{"formula": "Mg2TaN3", "sg": "C2/m", "xc": "optB88-vdW", "remark": "doubtful: it includes the strain energy of another functional's geometry", "energy per atom referenced to the C2/c structure [meV atom⁻¹]": -8.35}
{"formula": "tetragonal GaNi2Ti3", "sg": "P4/mmm", "xc": "r²SCAN", "length of lattice vector a [Å]": 2.880, "c-axis lattice parameter [Å]": 10.20, "calculated density [g/cc]": 6.487, "average nearest-neighbour interatomic distance [Å]": 2.608, "average bond length from Ga to its 12 closest atoms [Å]": 2.822}
{"formula": "rhombohedral Ga3GdO6", "sg": "R3", "case": "-1.2% uniaxial strain parallel to [0001]", "xc": "HSE06", "computed E_gap [eV]": 4.58}
{"formula": "HfTiMoCu", "sg": "P4mm", "xc": "PET-OMat-S (machine-learned potential)", "V/N [Å³ per atom]": 16.5}
{"formula": "trigonal AlIn5N5As", "sg": "P3m1", "xc": "r²SCAN", "calculated density [g/cc]": 6.303, "average nearest-neighbour interatomic distance [Å]": 2.131, "length of lattice vector a [Å]": 3.537, "c-axis lattice parameter [Å]": 18.14, "⟨d⟩ from the N site to its 4 NNs [Å]": 2.142}
{"formula": "tetragonal In2NiSc3", "sg": "P4/mmm", "xc": "HSE06", "remark": "doubtful: it includes the strain energy of another functional's geometry", "E_form [eV per atom]": -0.53}
{"formula": "tetragonal W3GeSi2", "sg": "P4/mmm", "xc": "r²SCAN", "E_form [eV per atom]": 0.31}
{"formula": "monoclinic Zn2CdMgBa2Se6", "sg": "C2/m", "case": "-0.8% (010) biaxial strain", "xc": "GGA-PBEsol", "computed lowest direct band-gap energy E_dir [eV]": 1.825}